DFT results

ordered Ga₀.₇₅Al₀.₂₅P in P4̄3m, cubic, W substitutional on Al (W_Al), alloy with an ordered atomic arrangement
functional: DD-RSH-CAM
ZPL energy for hole capture by the 0 charge state: 1.29 eV
Franck-Condon shift d_FC for capture of a hole by a center of charge 0: 0.09 eV
free-to-bound emission peak (radiative hole capture, initial q = 0): 1.20 eV
PL FWHM (300 K, hole capture, initial charge 0): 0.16 eV

ordered In₀.₂₅Al₀.₇₅As in P4̄3m, cubic, Pb substitutional on Al (Pb_Al), alloy with an ordered atomic arrangement
functional: r2SCAN with HSE06 band edges
remark: this method missed its lab check on levels
ZPL energy for hole capture by the 0 charge state: 1.34 eV
Franck-Condon shift d_FC for capture of a hole by a center of charge 0: 0.18 eV
mean phonon energy ħω for hole capture at q = 0: 27 meV
HR factor S, lower limit (h⁺ capture, charge state 0): 6.6
classical hole capture barrier (q = 0): 1.89 eV
PL FWHM (300 K, hole capture, initial charge 0): 0.24 eV

rutile GeO2 in P42/mnm, Er on Ge's site
functional: DFT-HSE06
remark: not checked against measurements
zero-phonon line for electron capture in charge state 0: 3.46 eV
lattice relaxation energy for electron capture by the 0 charge state: 1.31 eV
average phonon energy for electron capture in charge state 0: 59 meV
lower bound on the Huang–Rhys factor S for electron capture in charge state 0: 22.3
classical energy barrier to non-radiative electron capture by the defect in charge state 0: 0.89 eV
luminescence band maximum for radiative capture of an electron by the defect with charge 0: 2.15 eV

MgAl2O4 spinel in Fd-3m, interstitial Fe
functional: r2SCAN with HSE06 band edges
remark: a lower state may be missing
ZPL energy for hole capture by the +1 charge state: 4.77 eV
Franck-Condon shift d_FC for capture of a hole by a center of charge +1: 1.19 eV
mean phonon energy ħω for hole capture at q = +1: 87 meV
HR factor S, lower limit (h⁺ capture, charge state +1): 13.7
classical hole capture barrier (q = +1): 2.69 eV
PL FWHM (300 K, hole capture, initial charge +1): 0.78 eV